Computed values

S at the Σ = 9 (114)[1-10] symmetric tilt grain boundary in bcc W, segregant areal density 1.17 nm^-2; RPBE (remark: the same calculation in r2SCAN missed its lab check); segregation energy at the most favorable segregation site, referenced to the lowest-energy bulk W site (negative means segregation is favorable) -3.22 eV